Q: What does HSE06 on r2SCAN+rVV10 geometries give for orthorhombic antipolar HfO<sub>2</sub> (space group No. 61, Pbca) containing manganese on 3.12% of its cation sites and charge-balancing oxygen vacancies on 1.56% of its O sites (unstressed, disorder represented by a single Hf<sub>31</sub>MnO<sub>63</sub> quasirandom cell) (remark: not checked against measurements)?
A: The energy above the polar orthorhombic phase (Pca2_1) is -11.0 meV per formula unit.

Task: estimate the HSE06 on r2SCAN+rVV10 geometries result for t-phase Hf<sub>0.5</sub>Zr<sub>0.5</sub>O<sub>2</sub> (P42/nmc) doped with 6.25% Ga (cation-site basis) and 3.12% F (anion-site basis) (unstressed, disorder represented by a single Hf<sub>15</sub>Zr<sub>15</sub>Ga<sub>2</sub>O<sub>62</sub>F<sub>2</sub> quasirandom cell) (remark: the same calculation in r2SCAN+rVV10 missed its lab check).
Answer: energy above the polar orthorhombic phase (Pca2_1) 30.4 meV per formula unit

Q: What does r2SCAN meta-GGA give for Yb-doped m-ZrO<sub>2</sub> (P21/c), 18.8 cat% Yb, with 4.69% compensating O vacancies (unstressed, disorder represented by a single Zr<sub>26</sub>Yb<sub>6</sub>O<sub>61</sub> quasirandom cell) (remark: not checked against measurements; the polar phase is strongly distorted; the monoclinic phase is strongly distorted)?
A: The energy above the polar orthorhombic phase (Pca2_1) is -24.4 meV per formula unit.

Task: estimate the DFT (PBEsol) result for antipolar o-HfO<sub>2</sub> (Pbca) containing 6.25 cation% Si in successively filled adjacent cation layers perpendicular to [010] of the polar phase (Hf<sub>30</sub>Si<sub>2</sub>O<sub>64</sub> supercell, zero stress) (remark: not checked against measurements).
Answer: energy above the polar orthorhombic phase (Pca2_1) 12.5 meV per formula unit

Task: estimate the HSE06 on r2SCAN+rVV10 geometries result for ZrO<sub>2</sub> in the antipolar Pbca structure, dual-substituted on the cation sublattice with 12.5% Sc and 12.5% Nb (unstressed, disorder represented by a single Zr<sub>24</sub>Sc<sub>4</sub>Nb<sub>4</sub>O<sub>64</sub> quasirandom cell) (remark: not checked against measurements).
Answer: energy above the polar orthorhombic phase (Pca2_1) -5.0 meV per formula unit

Task: estimate the DFT-LDA result for HfO<sub>2</sub>:Al,Nb (3.12 and 3.12 cat%, respectively) in the monoclinic P21/c phase (unstressed, disorder represented by a single Hf<sub>30</sub>AlNbO<sub>64</sub> quasirandom cell) (remark: not checked against measurements).
Answer: energy above the polar orthorhombic phase (Pca2_1) -53.1 meV per formula unit

Q: What does DFT-LDA give for Sc,Nb:HfO<sub>2</sub>, orthorhombic Pbcn, 3.12% Sc + 3.12% Nb on cation sites (unstressed, disorder represented by a single Hf<sub>30</sub>ScNbO<sub>64</sub> quasirandom cell) (remark: not checked against measurements)?
A: The energy above the polar orthorhombic phase (Pca2_1) is 117.8 meV per formula unit.

Task: estimate the DFT-LDA result for monoclinic (P21/c) ZrO2 with Y on 12.5% of the cation sites and compensating vacancies on 3.12% of the O sites, with the dopants filling adjacent cation planes in turn, normal to the polar phase's a axis (Zr<sub>28</sub>Y<sub>4</sub>O<sub>62</sub> supercell, zero stress) (remark: not checked against measurements; the polar phase is strongly distorted).
Answer: energy above the polar orthorhombic phase (Pca2_1) -10.8 meV per formula unit

Q: What does DFT (PBEsol) give for antipolar orthorhombic (Pbca) Hf0.5Zr0.5O2 with Sc on 12.5% of the cation sites and Nb on 12.5% of the cation sites (stress-free, one quasi-random Hf12Zr12Sc4Nb4O64 cell) (remark: not checked against measurements)?
A: The energy above the polar orthorhombic phase (Pca2_1) is -13.0 meV per formula unit.

Q: What does DFT-LDA give for vacancy-compensated antipolar Pbca-HfO<sub>2</sub> (3.12 cation% Al, 3.12 cation% Sc, 1.56% of O sites vacant) (unstressed, disorder represented by a single Hf<sub>30</sub>AlScO<sub>63</sub> quasirandom cell) (remark: not checked against measurements)?
A: The energy above the polar orthorhombic phase (Pca2_1) is -14.8 meV per formula unit.

Q: What does r2SCAN+rVV10 give for orthorhombic antipolar ZrO<sub>2</sub> (space group No. 61, Pbca) containing gadolinium on 18.8% of its cation sites and charge-balancing oxygen vacancies on 4.69% of its O sites (unstressed, disorder represented by a single Zr<sub>26</sub>Gd<sub>6</sub>O<sub>61</sub> quasirandom cell) (remark: not checked against measurements; the polar phase is strongly distorted; a more distorted form of the stress-free polar phase is lower; the antipolar phase is strongly distorted; a more distorted form of the stress-free antipolar phase is lower)?
A: The energy above the polar orthorhombic phase (Pca2_1) is -14.4 meV per formula unit.

Q: What does DFT (PBEsol) give for silicon-doped tetragonal-phase HfO<sub>2</sub> (P42/nmc), doping level 6.25% of cation sites (unstressed, disorder represented by a single Hf<sub>30</sub>Si<sub>2</sub>O<sub>64</sub> quasirandom cell) (remark: the same calculation in r2SCAN+rVV10 missed its lab check; the tetragonal cell is distorted, and is tetragonal only on average)?
A: The energy above the polar orthorhombic phase (Pca2_1) is -5.4 meV per formula unit.

Task: estimate the HSE06 on r2SCAN+rVV10 geometries result for Bi-doped orthorhombic Pbcn HfO<sub>2</sub> with 12.5% of cation sites doped and charge-compensating O vacancies on 3.12% of O sites (unstressed, disorder represented by a single Hf<sub>28</sub>Bi<sub>4</sub>O<sub>62</sub> quasirandom cell) (remark: not checked against measurements).
Answer: energy above the polar orthorhombic phase (Pca2_1) -17.0 meV per formula unit

Q: What does DFT (PBEsol) give for orthorhombic antipolar HfO<sub>2</sub> (space group No. 61, Pbca) containing lead on 9.38% of its cation sites and charge-balancing oxygen vacancies on 4.69% of its O sites (unstressed, disorder represented by a single Hf<sub>29</sub>Pb<sub>3</sub>O<sub>61</sub> quasirandom cell) (remark: not checked against measurements)?
A: The energy above the polar orthorhombic phase (Pca2_1) is -6.3 meV per formula unit.

Task: estimate the DFT (PBEsol) result for HfO<sub>2</sub>:La,Ta (12.5 and 12.5 cat%, respectively) in the monoclinic P21/c phase (unstressed, disorder represented by a single Hf<sub>24</sub>La<sub>4</sub>Ta<sub>4</sub>O<sub>64</sub> quasirandom cell) (remark: not checked against measurements; the polar phase is strongly distorted).
Answer: energy above the polar orthorhombic phase (Pca2_1) -17.2 meV per formula unit

Task: estimate the r2SCAN+rVV10 result for Gd,Nb:HfO<sub>2</sub>, orthorhombic Pbcn, 6.25% Gd + 6.25% Nb on cation sites (unstressed, disorder represented by a single Hf<sub>28</sub>Gd<sub>2</sub>Nb<sub>2</sub>O<sub>64</sub> quasirandom cell) (remark: not checked against measurements).
Answer: energy above the polar orthorhombic phase (Pca2_1) 62.8 meV per formula unit

Task: estimate the DFT (PBEsol) result for tetragonal (P42/nmc) Hf<sub>0.5</sub>Zr<sub>0.5</sub>O<sub>2</sub> co-doped with Gd on 12.5% and Ti on 6.25% of the cation sites, with compensating vacancies on 3.12% of the O sites (unstressed, disorder represented by a single Hf<sub>13</sub>Zr<sub>13</sub>Gd<sub>4</sub>Ti<sub>2</sub>O<sub>62</sub> quasirandom cell) (remark: the same calculation in r2SCAN+rVV10 missed its lab check; the polar phase is strongly distorted; the tetragonal cell is distorted, and is tetragonal only on average).
Answer: energy above the polar orthorhombic phase (Pca2_1) -21.5 meV per formula unit

Q: What does DFT (PBEsol) give for tetragonal (P42/nmc) Hf0.5Zr0.5O2 with La on 3.12% of the cation sites, Y on 3.12% of the cation sites and compensating vacancies on 1.56% of the O sites (stress-free, one quasi-random Hf15Zr15LaYO63 cell) (remark: the same calculation in r2SCAN+rVV10 missed its lab check; the tetragonal cell is distorted, and is tetragonal only on average)?
A: The energy above the polar orthorhombic phase (Pca2_1) is 17.3 meV per formula unit.

Task: estimate the DFT (PBEsol) result for monoclinic (P21/c) ZrO<sub>2</sub> with Y on 6.25% and Gd on 6.25% of cation sites and compensating vacancies on 3.12% of O sites (unstressed, disorder represented by a single Zr<sub>28</sub>Y<sub>2</sub>Gd<sub>2</sub>O<sub>62</sub> quasirandom cell) (remark: not checked against measurements; a more distorted form of the stress-free polar phase is lower).
Answer: energy above the polar orthorhombic phase (Pca2_1) -41.2 meV per formula unit

Task: estimate the r2SCAN meta-GGA result for vacancy-compensated antipolar Pbca-Hf<sub>0.5</sub>Zr<sub>0.5</sub>O<sub>2</sub> (12.5 cation% Gd, 6.25 cation% Si, 3.12% of O sites vacant) (unstressed, disorder represented by a single Hf<sub>13</sub>Zr<sub>13</sub>Gd<sub>4</sub>Si<sub>2</sub>O<sub>62</sub> quasirandom cell) (remark: not checked against measurements; a more distorted form of the stress-free polar phase is lower).
Answer: energy above the polar orthorhombic phase (Pca2_1) 13.5 meV per formula unit

Q: What does r2SCAN meta-GGA give for C-doped monoclinic Hf<sub>0.5</sub>Zr<sub>0.5</sub>O<sub>2</sub> (P21/c) with 3.12% of cation sites substituted (unstressed, disorder represented by a single Zr<sub>16</sub>Hf<sub>15</sub>CO<sub>64</sub> quasirandom cell) (remark: not checked against measurements)?
A: The energy above the polar orthorhombic phase (Pca2_1) is -57.6 meV per formula unit.

Task: estimate the HSE06 on r2SCAN+rVV10 geometries result for Sr-doped m-HfO<sub>2</sub> (P21/c), 6.25 cat% Sr, with 3.12% compensating O vacancies (unstressed, disorder represented by a single Hf<sub>30</sub>Sr<sub>2</sub>O<sub>62</sub> quasirandom cell) (remark: not checked against measurements).
Answer: energy above the polar orthorhombic phase (Pca2_1) -34.9 meV per formula unit

Task: estimate the r2SCAN+rVV10 result for silicon-doped tetragonal-phase ZrO<sub>2</sub> (P42/nmc), doping level 3.12% of cation sites (unstressed, disorder represented by a single Zr<sub>31</sub>SiO<sub>64</sub> quasirandom cell) (remark: this method missed its lab check).
Answer: energy above the polar orthorhombic phase (Pca2_1) -19.8 meV per formula unit

Q: What does r2SCAN+rVV10 give for vacancy-compensated antipolar Pbca-HfO<sub>2</sub> (12.5 cation% Y, 6.25 cation% Si, 3.12% of O sites vacant) (unstressed, disorder represented by a single Hf<sub>26</sub>Y<sub>4</sub>Si<sub>2</sub>O<sub>62</sub> quasirandom cell) (remark: not checked against measurements; the polar phase is strongly distorted)?
A: The energy above the polar orthorhombic phase (Pca2_1) is -2.8 meV per formula unit.